Relaxed structures from a DFT study of these cases:
- a Ga vacancy with added H near the interface of amorphous HfO2 on amorphous InGaZnO4
- a Ga vacancy near the interface of amorphous HfO2 on amorphous InGaZnO4

They can include metastable forms and reference structures, such as a clean host or a free molecule. Learned potentials proposed many of the starting structures, and made any amorphous part.

A periodic cell (Ga19Hf40In20O160Zn20, charge +2, net moment 1 μB), relaxed in r2SCAN:
259
Lattice="11 0 0 0 11 0 0 0 26.3517" pbc="T T T"
O 7.965 1.16 0.061
O 6.109 8.454 0.124
In 1.775 9.355 0.283
O 4.425 5.769 0.433
O 5.264 0.125 0.471
Ga 0.847 4.381 0.706
O 3.502 8.323 0.668
O 10.344 5.605 0.788
Zn 5.281 2.074 1.013
In 9.654 2.127 0.981
O 0.239 7.965 1.139
O 7.681 9.857 1.525
Zn 6.985 7.498 1.596
O 7.201 5.442 1.673
In 4.914 9.613 1.847
In 1.921 1.077 1.921
In 9.719 9.537 1.904
O 0.777 10.309 1.885
O 0.732 2.853 1.954
O 1.843 5.399 1.978
Zn 7.319 0.65 2.118
O 3.679 2.212 2.194
Ga 9.025 5.534 2.186
In 3.675 6.635 2.2
O 8.778 7.468 2.325
O 6.619 2.436 2.436
Ga 0.704 6.821 2.525
O 9.236 3.69 2.638
O 9.296 0.865 2.698
O 5.388 7.773 2.799
O 3.259 10.516 2.815
Zn 2.983 3.836 2.887
Zn 6.236 4.245 2.928
O 2.059 7.87 3.125
O 5.887 10.876 3.432
O 4.546 4.925 3.476
O 10.477 5.956 3.618
Ga 1.71 9.665 3.575
Zn 4.312 1.023 3.708
In 0.109 3.864 3.784
Zn 8.189 2.496 3.929
O 10.31 9.264 3.959
O 1.231 0.65 4.091
In 10.201 0.35 4.609
O 1.999 4.027 4.565
O 7.654 5.962 4.604
In 9.104 7.583 4.561
In 5.793 7.157 4.766
Ga 6.837 10.376 4.9
O 3.687 6.823 4.979
O 7.272 8.64 5.028
O 6.8 3.253 5.125
O 10.161 2.676 5.183
O 8.176 0.674 5.262
O 3.773 1.796 5.395
O 2.162 9.487 5.406
In 3.646 4.802 5.566
Ga 7.247 4.799 5.987
In 2.064 0.64 6.051
Ga 3.004 8.033 6.13
Zn 5.438 2.18 6.153
O 5.953 0.096 6.381
O 5.608 5.582 6.378
O 9.861 7.49 6.546
O 0 10.667 6.471
O 4.736 8.48 6.785
Zn 0.356 8.74 6.799
Ga 10.633 3.095 6.926
Ga 7.726 1.012 7.1
O 1.795 7.434 7.364
O 1.016 1.942 7.481
O 0.009 4.795 7.515
O 8.283 4.887 7.518
Ga 4.836 10.163 7.511
O 3.224 4.485 7.591
Ga 9.673 6.115 7.714
Zn 5.527 6.973 7.748
O 3.101 10.735 7.723
O 9.204 2.185 7.751
O 6.48 2.253 7.801
O 8.409 10.574 8.025
Zn 1.695 5.622 8.097
In 10.383 0.354 8.328
O 7.166 7.276 8.709
O 0.506 9.476 8.876
Zn 2.118 2.312 8.976
In 7.946 3.436 9.057
O 5.664 10.394 9.137
Ga 4.179 4.525 9.237
Ga 2.276 10.004 9.244
O 4.485 6.412 9.316
In 7.507 9.211 9.255
Zn 5.593 1.455 9.503
O 10.039 6.696 9.486
O 3.967 2.708 9.561
O 6.128 4.432 10.023
O 3.476 8.853 10.022
O 2.321 5.389 10.121
Ga 10.704 8.362 10.125
O 2.123 0.513 10.22
O 10.129 0.915 10.226
O 7.314 1.935 10.364
In 6.278 6.496 10.526
Ga 3.075 7.076 10.557
O 1.324 2.872 10.669
O 9.127 9.171 10.697
O 9.109 4.03 10.905
Ga 4.842 9.938 10.999
Ga 9.582 5.779 11.075
O 1.254 7.833 11.063
O 6.274 8.632 11.06
O 5.007 0.781 11.306
Zn 0.621 1.116 11.397
In 8.583 0.705 11.503
In 3.31 1.887 11.542
Ga 1.507 4.417 11.639
Zn 6.701 3.276 11.698
O 8.012 6.519 11.783
O 0.225 5.997 12.03
O 4.316 6.522 12.032
O 3.216 3.867 12.355
In 7.901 8.588 12.508
O 4.114 9.562 12.632
O 7.461 10.595 12.821
O 10.336 0.989 12.943
O 7.806 2.208 13.033
In 9.6 3.271 12.966
O 2.179 0.973 13.079
O 0.648 3.535 13.149
O 6.138 4.397 13.169
Ga 4.372 4.984 13.152
Zn 4.886 7.984 13.226
O 9.71 8.458 13.518
Zn 7.455 5.879 13.758
O 1.367 8.664 13.766
Zn 2.792 10.168 13.789
O 9.403 5.226 13.857
Hf 10.967 6.974 13.991
O 6.689 7.714 14.071
Zn 10.087 10.299 14.053
Hf 1.071 1.978 14.411
Hf 7.004 0.794 14.467
O 1.89 6.131 14.675
O 4.417 4.94 15.018
O 4.225 7.929 15.044
O 0.758 8.62 15.114
O 5.23 1.76 15.193
O 10.216 2.806 15.286
O 8.568 10.848 15.323
O 5.88 10.349 15.44
O 0.22 0.364 15.454
Hf 6.009 3.639 15.558
O 7.397 5.15 15.624
O 2.816 10.596 15.67
O 7.711 2.306 15.761
O 2.164 2.583 15.883
O 10.376 6.371 15.87
Hf 9.389 4.62 15.954
O 1.781 5.445 15.983
Hf 6.01 8.423 16.036
Hf 3.577 6.49 16.127
Hf 9.464 1.248 16.432
Hf 4.507 0.261 16.655
Hf 1.105 9.962 16.761
O 7.701 7.906 16.905
O 5.277 6.774 17.173
O 2.396 7.832 17.26
O 5.687 3.998 17.422
O 0.001 4.329 17.392
O 10.783 8.415 17.423
Hf 0.647 6.598 17.498
Hf 1.866 3.42 17.63
O 4.844 9.41 17.581
O 8.557 4.731 17.795
O 10.378 10.811 17.766
Hf 6.936 5.921 18.104
O 5.617 1.039 18.188
O 9.236 2.118 18.243
O 2.417 10.6 18.189
Hf 8.939 8.816 18.257
O 3.427 2.429 18.447
O 2.222 5.338 18.511
O 7.975 10.532 18.715
O 0.913 2.191 18.85
Hf 3.43 8.697 18.995
Hf 5.206 3.189 19.245
Hf 9.985 3.862 19.172
O 10.653 6.12 19.239
O 8.06 7.205 19.25
Hf 9.736 0.626 19.599
O 5.853 5.261 19.636
O 1.601 7.954 19.723
Hf 2.585 0.999 19.774
Hf 6.488 0.46 19.986
O 9.896 8.841 20.076
O 6.925 2.516 20.168
O 8.643 4.804 20.335
Hf 1.473 5.905 20.398
O 4.331 7.6 20.386
O 0.554 0.153 20.54
O 4.618 1.423 20.511
O 3.269 10.09 20.482
O 9.752 2.382 20.71
O 0.502 4.196 20.74
O 4.142 3.929 20.812
Hf 9.282 6.682 20.87
O 8.305 0.293 21.061
Hf 0.622 9.173 21.138
O 6.1 9.999 21.432
O 2.274 2.07 21.494
Hf 4.746 5.811 21.509
Hf 7.729 3.64 21.751
O 0.189 7.03 21.758
Hf 0.383 2.431 21.938
O 8.023 7.842 21.908
O 2.643 6.073 21.98
O 6.562 5.264 22.213
Hf 4.24 9.331 22.249
Hf 4.184 2.455 22.38
Hf 8.004 9.796 22.43
O 2.147 8.794 22.511
O 10.151 9.551 22.639
O 8.954 5.489 22.73
O 4.098 0.285 22.857
O 6.282 2.534 22.853
O 5.128 7.467 22.966
O 8.913 2.859 23.227
O 4.206 4.375 23.228
O 0.579 0.924 23.458
Hf 7.272 6.75 23.529
Hf 1.608 7.069 23.46
O 0.536 3.539 23.56
O 8.578 0.132 24.048
O 7.247 8.821 24.11
O 3.31 2.178 24.331
Hf 9.734 4.503 24.362
Hf 10.461 10.484 24.449
Hf 7.432 2.039 24.54
O 4.031 9.322 24.48
O 6.178 0.404 24.577
O 0.155 6.103 24.551
O 2.999 6.429 24.708
Hf 4.184 0.298 24.896
O 5.922 5.941 24.867
O 0.699 8.697 24.895
Hf 1.252 2.109 25.017
O 8.588 6.432 25.113
Hf 3.995 4.419 25.189
Hf 4.637 7.5 25.321
O 8.159 3.761 25.44
O 5.545 3.157 25.781
Hf 10.213 7.332 25.839
Hf 7.309 10.093 25.801
O 10.712 3.326 25.908
O 9.347 9.286 25.909
O 10.897 0.801 25.977
O 2.243 3.765 26.003
O 2.445 0.422 26.127
Zn 6.758 4.825 26.257

A periodic cell (Ga19Hf40In20O160Zn20, charge +1), relaxed in r2SCAN:
259
Lattice="11 0 0 0 11 0 0 0 26.3517" pbc="T T T"
O 7.946 1.119 0.071
O 6.111 8.424 0.113
In 1.779 9.332 0.274
O 4.433 5.746 0.426
O 5.253 0.097 0.467
Ga 0.863 4.363 0.715
O 3.507 8.299 0.662
O 10.35 5.588 0.79
Zn 5.282 2.044 1.013
In 9.618 2.139 0.974
O 0.258 7.945 1.118
O 7.671 9.831 1.529
Zn 7.006 7.497 1.593
O 7.206 5.433 1.695
In 4.912 9.594 1.849
In 1.918 1.056 1.932
In 9.725 9.534 1.885
O 0.777 10.295 1.866
O 0.755 2.849 1.973
O 1.861 5.39 1.968
Zn 7.311 0.617 2.138
O 3.688 2.18 2.197
Ga 9.033 5.525 2.199
In 3.693 6.617 2.203
O 8.805 7.466 2.307
O 6.645 2.422 2.404
Ga 0.719 6.809 2.508
O 9.297 0.852 2.687
O 9.248 3.678 2.651
O 5.408 7.762 2.789
O 3.253 10.478 2.816
Zn 2.989 3.805 2.889
Zn 6.252 4.218 2.958
O 2.066 7.858 3.119
O 4.547 4.908 3.461
O 5.883 10.861 3.455
O 10.496 5.947 3.608
Ga 1.686 9.644 3.586
Zn 4.283 0.977 3.725
In 0.13 3.863 3.797
Zn 8.191 2.478 3.929
O 10.361 9.266 3.933
O 1.264 0.632 4.09
In 10.215 0.37 4.59
O 2.024 4.043 4.566
O 7.707 5.978 4.574
In 9.149 7.597 4.55
In 5.84 7.19 4.762
Ga 6.826 10.389 4.944
O 3.735 6.853 4.966
O 7.322 8.663 5.016
O 6.782 3.292 5.069
O 10.188 2.669 5.193
O 8.173 0.698 5.267
O 3.775 1.75 5.409
O 2.147 9.451 5.425
In 3.689 4.832 5.544
Ga 7.29 4.814 5.954
In 2.085 0.583 6.1
Zn 5.441 2.171 6.145
Ga 3.069 8.043 6.155
O 5.672 5.627 6.349
O 5.964 0.093 6.44
O 0.001 10.719 6.42
O 9.93 7.495 6.518
O 4.806 8.514 6.768
Zn 0.414 8.775 6.776
Ga 10.668 3.071 6.938
Ga 7.737 1.003 7.126
O 1.859 7.421 7.37
O 1.032 1.917 7.543
O 3.294 4.447 7.545
O 0.081 4.779 7.458
O 8.343 4.906 7.474
Ga 4.835 10.152 7.627
Ga 9.765 6.104 7.668
Zn 5.631 7.016 7.729
O 9.233 2.187 7.783
O 6.518 2.308 7.76
O 3.085 10.691 7.804
Zn 1.77 5.604 8.048
O 8.473 10.573 8.024
In 10.432 0.366 8.328
O 0.478 9.521 8.736
O 7.24 7.296 8.755
Zn 2.149 2.175 9.048
In 7.952 3.485 9.03
O 5.842 10.508 9.142
Ga 4.204 4.526 9.219
O 4.579 6.386 9.218
In 7.652 9.213 9.303
O 10.17 6.641 9.444
Ga 2.276 9.793 9.42
Zn 5.611 1.505 9.485
O 3.983 2.686 9.557
O 3.886 8.892 9.771
O 6.176 4.436 10.034
O 2.433 5.418 10.035
Ga 10.879 8.309 10.04
O 2.183 0.424 10.29
O 10.144 0.785 10.29
O 7.304 1.994 10.336
Ga 3.22 7.179 10.43
In 6.331 6.513 10.549
O 1.614 8.217 10.626
O 9.303 9.018 10.747
O 1.306 2.832 10.756
O 9.162 3.997 10.827
Ga 4.975 9.976 10.928
Ga 9.677 5.74 11.028
O 6.471 8.746 11.124
O 5.126 0.799 11.389
In 8.499 0.755 11.443
Zn 0.675 1.022 11.409
Ga 1.647 4.464 11.503
In 3.384 1.862 11.575
Zn 6.639 3.344 11.74
O 8.133 6.482 11.804
O 4.537 6.583 11.853
O 0.267 5.721 11.991
O 3.328 3.871 12.197
In 8.131 8.514 12.538
O 4.051 9.505 12.465
In 9.695 3.225 12.815
O 10.443 1.234 12.968
O 7.77 2.178 12.976
O 7.936 10.551 13.014
O 2.257 1.003 13.131
Zn 5.021 8.023 13.111
O 6.045 4.473 13.217
Ga 4.18 5.155 13.161
O 0.787 3.757 13.534
O 2.556 6.137 13.714
O 0.277 8.106 13.683
Zn 7.49 5.838 13.783
Zn 3.15 10.326 13.819
O 9.289 4.885 13.919
O 9.913 8.652 13.903
O 6.79 7.743 14.037
Zn 9.891 10.601 14.026
Hf 0.626 5.817 14.148
Hf 7.082 0.925 14.545
Hf 1.132 1.956 14.515
O 1.005 8.11 14.914
O 4.229 8.062 14.885
O 4.37 4.914 15.064
O 5.292 1.801 15.21
O 0.265 0.194 15.401
O 5.869 10.396 15.384
O 10.375 2.657 15.507
Hf 5.951 3.738 15.512
O 8.511 10.914 15.522
O 2.849 10.558 15.645
O 7.805 2.521 15.679
O 7.322 5.259 15.722
O 10.332 6.08 15.797
Hf 3.406 6.549 15.816
O 2.293 2.502 15.94
Hf 9.227 4.374 16.025
O 1.718 5.386 16.025
Hf 5.919 8.44 16.009
Hf 4.526 0.303 16.643
Hf 9.619 1.136 16.585
Hf 1.133 9.79 16.716
O 5.085 6.775 17.024
O 7.549 7.843 16.961
O 2.27 7.879 17.139
O 10.648 8.317 17.313
O 5.694 4.014 17.413
Hf 0.541 6.482 17.418
O 10.935 4.266 17.478
Hf 1.878 3.513 17.598
O 4.821 9.441 17.55
O 10.533 10.769 17.808
O 8.471 4.656 17.877
Hf 6.852 5.919 17.972
O 2.367 10.56 18.143
O 5.635 1.058 18.157
O 9.21 2.003 18.328
Hf 8.877 8.736 18.256
O 3.429 2.472 18.443
O 2.162 5.356 18.597
O 7.96 10.49 18.681
O 0.948 2.241 18.849
Hf 3.393 8.672 18.957
Hf 5.213 3.206 19.227
Hf 9.973 3.75 19.222
O 10.599 6.13 19.259
O 8.074 7.146 19.262
O 5.801 5.31 19.584
Hf 9.746 0.458 19.678
Hf 2.571 1.013 19.718
O 1.578 7.98 19.716
Hf 6.474 0.446 19.968
O 9.892 9.108 20.017
O 6.909 2.504 20.185
O 8.652 4.701 20.398
Hf 1.399 5.91 20.392
O 4.309 7.627 20.387
O 3.291 10.081 20.42
O 4.618 1.403 20.481
O 0.619 0.17 20.586
O 9.789 2.254 20.753
O 4.177 3.912 20.82
O 0.445 4.188 20.791
Hf 9.241 6.565 20.885
O 8.246 0.276 21.075
Hf 0.624 9.175 21.137
O 6.089 9.966 21.412
O 2.3 2.072 21.46
Hf 4.723 5.813 21.47
Hf 7.672 3.6 21.791
O 0.127 7.068 21.75
Hf 0.416 2.382 21.931
O 8.044 7.817 21.904
O 2.611 6.071 21.96
O 6.538 5.255 22.187
Hf 4.235 9.302 22.199
Hf 4.175 2.431 22.365
Hf 7.991 9.769 22.433
O 2.144 8.781 22.498
O 10.134 9.562 22.633
O 4.084 0.254 22.836
O 8.915 5.46 22.769
O 6.241 2.506 22.884
O 5.123 7.444 22.949
O 4.175 4.358 23.222
O 8.844 2.846 23.282
O 0.599 0.887 23.468
Hf 7.258 6.73 23.524
Hf 1.598 7.059 23.455
O 0.498 3.489 23.575
O 8.556 0.099 24.062
O 7.232 8.79 24.105
O 3.305 2.15 24.322
Hf 9.721 4.464 24.388
O 0.137 6.082 24.532
O 4.018 9.29 24.469
Hf 10.446 10.47 24.45
O 6.161 0.372 24.576
Hf 7.381 2.035 24.592
O 2.986 6.415 24.704
Hf 4.168 0.263 24.873
O 5.91 5.901 24.852
O 0.688 8.678 24.884
Hf 1.247 2.085 25.026
O 8.564 6.411 25.133
Hf 4.002 4.393 25.178
Hf 4.63 7.479 25.314
O 8.183 3.723 25.535
O 5.564 3.12 25.763
Hf 10.205 7.305 25.837
Hf 7.3 10.069 25.799
O 10.726 3.313 25.93
O 9.341 9.261 25.914
O 10.872 0.794 25.976
O 2.252 3.744 26.001
O 2.436 0.398 26.119
Zn 6.761 4.832 26.273

A periodic cell (Ga19Hf40In20O160Zn20, charge +1), relaxed in r2SCAN:
259
Lattice="11 0 0 0 11 0 0 0 26.3517" pbc="T T T"
O 7.944 1.104 0.069
O 6.112 8.417 0.111
In 1.778 9.324 0.279
O 4.436 5.74 0.432
O 5.242 0.097 0.468
Ga 0.874 4.361 0.715
O 3.508 8.294 0.665
O 10.354 5.585 0.799
Zn 5.277 2.043 1.016
In 9.61 2.149 0.963
O 0.255 7.944 1.119
O 7.663 9.825 1.53
Zn 7.006 7.505 1.604
O 7.205 5.438 1.7
In 1.913 1.059 1.931
In 9.722 9.543 1.883
In 4.904 9.599 1.853
O 0.775 10.297 1.862
O 0.756 2.855 1.974
O 1.861 5.394 1.969
Zn 7.31 0.621 2.13
O 3.684 2.184 2.198
Ga 9.032 5.53 2.205
In 3.69 6.619 2.207
O 8.807 7.472 2.312
O 6.647 2.434 2.398
Ga 0.715 6.809 2.511
O 9.244 3.679 2.649
O 9.301 0.843 2.663
O 5.404 7.77 2.793
O 3.244 10.48 2.822
Zn 2.987 3.804 2.905
Zn 6.237 4.229 2.961
O 2.058 7.863 3.121
O 5.875 10.876 3.445
O 4.535 4.922 3.469
O 10.49 5.953 3.614
Ga 1.668 9.65 3.587
Zn 4.269 0.978 3.729
In 0.127 3.869 3.792
Zn 8.172 2.501 3.923
O 10.361 9.281 3.934
O 1.253 0.653 4.082
In 10.205 0.394 4.578
O 2.015 4.061 4.574
O 7.694 6.01 4.585
In 9.144 7.617 4.554
In 5.831 7.221 4.773
Ga 6.819 10.419 4.938
O 3.724 6.881 4.973
O 7.318 8.694 5.017
O 6.766 3.325 5.063
O 8.158 0.742 5.242
O 10.18 2.694 5.195
O 3.756 1.772 5.401
O 2.128 9.475 5.426
In 3.668 4.864 5.557
Ga 7.274 4.842 5.959
In 2.062 0.615 6.097
Zn 5.418 2.208 6.135
Ga 3.054 8.072 6.159
O 5.947 0.134 6.42
O 5.651 5.648 6.354
O 10.986 10.755 6.412
O 9.914 7.533 6.527
O 4.795 8.548 6.764
Zn 0.401 8.812 6.782
Ga 10.653 3.118 6.937
Ga 7.722 1.063 7.102
O 1.845 7.462 7.38
O 1.012 1.957 7.54
O 0.059 4.822 7.479
O 8.328 4.945 7.476
O 3.263 4.493 7.561
Ga 4.816 10.196 7.606
O 6.495 2.353 7.749
Ga 9.743 6.151 7.689
Zn 5.601 7.04 7.73
O 9.209 2.238 7.77
O 3.067 10.725 7.797
O 8.449 10.624 7.985
Zn 1.744 5.653 8.074
In 10.405 0.408 8.314
O 7.225 7.314 8.731
O 0.458 9.576 8.736
Zn 2.127 2.244 9.04
In 7.939 3.534 9.032
O 5.822 10.543 9.123
Ga 4.182 4.573 9.232
O 4.553 6.431 9.228
In 7.612 9.247 9.238
Ga 2.254 9.838 9.419
Zn 5.591 1.544 9.469
O 10.16 6.699 9.462
O 3.966 2.731 9.553
O 3.858 8.933 9.782
O 6.162 4.483 10.035
O 2.41 5.468 10.063
Ga 10.842 8.386 10.057
O 2.16 0.475 10.281
O 10.115 0.889 10.262
O 7.274 2.053 10.331
Ga 3.195 7.225 10.449
In 6.318 6.552 10.545
O 1.584 8.276 10.63
O 9.235 9.124 10.661
O 1.299 2.892 10.76
O 9.166 4.053 10.832
Ga 4.962 10.004 10.924
Ga 9.684 5.796 11.048
O 6.439 8.757 11.087
O 5.103 0.827 11.36
In 8.471 0.794 11.408
Zn 0.652 1.081 11.376
Ga 1.64 4.509 11.546
In 3.371 1.9 11.561
Zn 6.63 3.388 11.744
O 8.131 6.53 11.806
O 4.525 6.612 11.865
O 0.266 5.803 12.035
O 3.333 3.903 12.201
In 8.097 8.575 12.484
O 4.082 9.533 12.489
In 9.688 3.263 12.807
O 10.455 1.282 12.949
O 7.838 10.599 12.943
O 7.773 2.218 12.975
O 2.272 1.037 13.134
Zn 5.032 8.039 13.126
O 6.053 4.512 13.224
Ga 4.185 5.178 13.176
O 10.207 8.838 13.198
O 0.791 3.788 13.525
Zn 7.507 5.864 13.797
O 2.569 6.149 13.757
Zn 3.137 10.373 13.797
O 9.306 4.909 13.945
Zn 9.962 10.63 13.95
O 6.83 7.771 14.038
Hf 0.612 5.87 14.173
O 10.457 7.97 14.359
Hf 7.095 0.895 14.516
Hf 1.133 1.985 14.503
O 0.832 8.097 14.754
O 4.266 8.004 14.905
O 4.375 4.86 15.081
O 5.299 1.772 15.193
O 0.29 0.184 15.381
O 5.907 10.376 15.407
O 8.571 10.865 15.424
O 10.383 2.643 15.51
Hf 5.969 3.704 15.51
O 2.872 10.502 15.641
O 7.822 2.457 15.695
O 7.337 5.226 15.732
Hf 3.442 6.496 15.848
O 2.294 2.485 15.946
O 10.349 6.032 15.881
Hf 9.244 4.348 16.045
O 1.722 5.386 16.036
Hf 5.941 8.419 16.025
Hf 4.545 0.28 16.638
Hf 9.618 1.101 16.553
Hf 1.148 9.766 16.709
O 7.579 7.808 16.951
O 5.114 6.747 17.056
O 2.297 7.854 17.132
O 10.682 8.288 17.302
O 5.706 3.976 17.412
O 10.96 4.218 17.509
Hf 0.58 6.455 17.463
Hf 1.891 3.471 17.619
O 4.838 9.417 17.557
O 10.539 10.735 17.783
O 8.48 4.607 17.892
Hf 6.87 5.884 17.982
O 2.371 10.523 18.143
O 5.654 1.029 18.152
Hf 8.903 8.7 18.248
O 9.233 1.964 18.315
O 3.449 2.427 18.441
O 2.187 5.322 18.614
O 7.979 10.453 18.659
O 0.973 2.185 18.862
Hf 3.409 8.636 18.953
Hf 5.226 3.173 19.23
Hf 9.976 3.709 19.231
O 10.613 6.097 19.278
O 8.089 7.114 19.259
O 5.824 5.267 19.593
Hf 9.768 0.425 19.659
Hf 2.587 0.973 19.72
O 1.589 7.937 19.709
Hf 6.49 0.414 19.96
O 9.911 9.066 20.009
O 6.925 2.473 20.185
O 8.669 4.674 20.414
Hf 1.413 5.87 20.412
O 4.32 7.585 20.382
O 3.305 10.043 20.418
O 4.637 1.373 20.482
O 0.633 0.13 20.583
O 9.805 2.211 20.751
O 4.182 3.885 20.819
O 0.462 4.147 20.791
Hf 9.252 6.543 20.892
O 8.264 0.236 21.052
Hf 0.636 9.141 21.135
O 6.098 9.945 21.411
O 2.314 2.035 21.459
Hf 4.73 5.785 21.475
Hf 7.666 3.581 21.793
O 0.14 7.038 21.759
Hf 0.43 2.346 21.927
O 8.049 7.799 21.901
O 2.622 6.047 21.976
O 6.544 5.236 22.196
Hf 4.245 9.281 22.203
Hf 4.181 2.405 22.366
Hf 8.001 9.751 22.431
O 2.155 8.758 22.497
O 10.144 9.541 22.629
O 4.091 0.231 22.837
O 8.922 5.455 22.776
O 6.241 2.483 22.884
O 5.132 7.426 22.951
O 4.184 4.337 23.224
O 8.833 2.838 23.286
O 0.614 0.864 23.468
Hf 7.263 6.718 23.528
Hf 1.604 7.043 23.465
O 0.494 3.463 23.568
O 8.561 0.085 24.055
O 7.241 8.774 24.105
O 3.31 2.129 24.322
Hf 9.726 4.447 24.387
Hf 10.45 10.457 24.448
O 0.142 6.065 24.541
O 4.019 9.271 24.472
O 6.163 0.355 24.579
Hf 7.375 2.024 24.599
O 2.993 6.396 24.709
Hf 4.168 0.245 24.877
O 5.915 5.885 24.857
O 0.691 8.663 24.885
Hf 1.251 2.074 25.026
O 8.565 6.394 25.141
Hf 4.013 4.383 25.18
Hf 4.635 7.465 25.323
O 8.202 3.7 25.556
O 5.577 3.11 25.759
Hf 10.206 7.293 25.841
Hf 7.304 10.055 25.798
O 10.741 3.312 25.93
O 9.343 9.252 25.915
O 10.865 0.792 25.968
O 2.263 3.731 26.001
O 2.433 0.387 26.119
Zn 6.78 4.827 26.277
